Computed values

revPBE+D3(BJ) run on Al2SeS, neutral Al vacancy (V_Al) (next to 1 Al and 3 Se) in a sheet, 36-atom cell, from the pure elements (remark: doubtful: it includes the strain energy of another functional's geometry) finished: defect formation energy = 2.44 eV
GGA-PBEsol run on MnCr2S4 (space group Fd-3m), neutral Cr vacancy, 28-atom cell, from the pure elements finished: defect formation energy = 3.24 eV
PET-OMat-S (machine-learned potential) run on BaAlBO3F2 (space group #190), neutral Al vacancy (V_Al), 48-atom cell, from the pure elements finished: defect formation energy = 11.76 eV
rev-vdW-DF2 run on C15 HfZn2 (space group #227), neutral Zn vacancy (V_Zn), 24-atom cell, Zn-rich (remark: doubtful: it includes the strain energy of another functional's geometry) finished: defect formation energy = 1.67 eV
GGA-PBE run on Ge5Si (space group Cm), neutral H interstitial, 30-atom cell, Ge-rich finished: defect formation energy = 1.37 eV
GGA-PBEsol run on TaNbN2 (space group #187), neutral B interstitial (B_i), 36-atom cell, from the pure elements finished: defect formation energy = 4.99 eV
GGA-PBE run on scandium orthotantalate (space group #15), neutral Ta vacancy (V_Ta), 24-atom cell, from the pure elements finished: defect formation energy = 16.47 eV
GGA-PBE run on Ti3NbN4 (space group #123), neutral C interstitial (C_i), 32-atom cell, from the pure elements finished: defect formation energy = 5.14 eV
AM05 run on CuAl2-type chromium diantimonide (space group #140), neutral Li interstitial (Li_i), 24-atom cell, Cr-rich (remark: doubtful: it includes the strain energy of another functional's geometry) finished: defect formation energy = 2.02 eV
GGA-PBE run on calcium metavanadate (space group #12), neutral Ca interstitial (Ca_i), 27-atom cell, from the pure elements finished: defect formation energy = -3.26 eV
r²SCAN run on GeSi6 (space group #8), neutral Si vacancy (V_Si) (site 1 of 12), 42-atom cell, Si-rich (remark: doubtful) finished: defect formation energy = 3.15 eV
GGA-PBE run on LiMg6MnO8 (space group #123), neutral O vacancy (V_O) (next to 4 Mg and 2 Mn), 32-atom cell, from the pure elements (remark: doubtful: it includes the strain energy of another functional's geometry) finished: defect formation energy = 4.87 eV
PW91 run on BaPdF4 (space group #140), neutral Ba vacancy (V_Ba), 24-atom cell, from the pure elements finished: defect formation energy = 10.68 eV
MACE-MPA-0 (machine-learned potential) run on Hf3Si3N8 (space group R3), neutral H interstitial, 28-atom cell, from the pure elements finished: defect formation energy = -0.20 eV
PET-MAD-S 1.6 (machine-learned potential) run on Ge3Si2C (space group #8), neutral Ge-on-Si antisite (Ge_Si) (next to 2 C), 36-atom cell, from the pure elements finished: defect formation energy = 0.24 eV
SevenNet-0+D3(BJ) (machine-learned potential) run on W3MoS3Se5 (space group #156), neutral Se vacancy (V_Se) (site 5 of 5), 36-atom cell, from the pure elements finished: defect formation energy = 3.28 eV
DFT-LDA run on Ti5CN4 (space group C2/m), neutral N vacancy (site 1 of 2), 30-atom cell, from the pure elements finished: defect formation energy = 3.45 eV
PET-OMat-S (machine-learned potential) run on Si2GeC (space group #115), neutral H interstitial (H_i), 32-atom cell, from the pure elements finished: defect formation energy = 0.58 eV
PBE+D3(BJ) run on Ta2W2S7Se (space group P3m1), neutral Se-on-S antisite (site 7 of 7), 36-atom cell, from the pure elements finished: defect formation energy = 0.61 eV
GGA-PBE run on baddeleyite (zirconium(IV) oxide), neutral O vacancy (V_O) (3-fold site), 24-atom cell, O-rich (remark: doubtful: it includes the strain energy of another functional's geometry) finished: defect formation energy = 6.07 eV
r2SCAN+D3(BJ) run on zinc silicon nitride (space group #160), neutral H interstitial (H_i), 28-atom cell, from the pure elements (remark: doubtful: it includes the strain energy of another functional's geometry) finished: defect formation energy = 1.80 eV
r²SCAN run on MoWTe4 (space group #2), neutral Mo vacancy (V_Mo), 24-atom cell, from the pure elements (remark: doubtful: it includes the strain energy of another functional's geometry) finished: defect formation energy = 3.31 eV
r²SCAN run on Hf2S2SeTe (space group #156), neutral Li interstitial (Li_i), 24-atom cell, from the pure elements (remark: doubtful: it includes the strain energy of another functional's geometry) finished: defect formation energy = -1.27 eV
r2SCAN+D3(BJ) run on rock-salt gallium mononitride (space group #225), neutral O interstitial (O_i), 32-atom cell, Ga-rich (remark: doubtful: it includes the strain energy of another functional's geometry) finished: defect formation energy = 0.32 eV
r2SCAN+rVV10 run on PtTe (space group #166), neutral O interstitial (O_i), 28-atom cell, Pt-rich finished: defect formation energy = -0.38 eV
PET-OMAD-S (machine-learned potential) run on Nb2W3 (space group #139), neutral W-on-Nb antisite (W_Nb), 25-atom cell, W-rich finished: defect formation energy = -0.08 eV
MACE-MPA-0 (machine-learned potential) run on Ag3IBr2 (space group #164), neutral Ag interstitial (Ag_i), 24-atom cell, from the pure elements finished: defect formation energy = 0.88 eV
GGA-PBE run on rock-salt TiN (space group Fm-3m), neutral N interstitial, 32-atom cell, N-rich finished: defect formation energy = 4.75 eV
PET-OMat-S (machine-learned potential) run on In3Te4 (space group #227), neutral Te-on-In antisite (Te_In) (6-fold site), 28-atom cell, In-rich finished: defect formation energy = 1.81 eV
PET-OMat-S (machine-learned potential) run on Mg2Cd2ZnTe5 (space group #8), neutral Te vacancy (V_Te) (next to 1 Cd, 2 Mg and 1 Zn), 30-atom cell, from the pure elements finished: defect formation energy = 2.85 eV
DFT-LDA run on Cd3HgZnSe5 (space group Cm), neutral Se vacancy (site 6 of 6), 40-atom cell, from the pure elements (remark: doubtful: it includes the strain energy of another functional's geometry) finished: defect formation energy = 2.21 eV
GGA-PBEsol run on Ti3InN4 (space group #221), neutral Ti-on-In antisite (Ti_In), 32-atom cell, from the pure elements finished: defect formation energy = -6.40 eV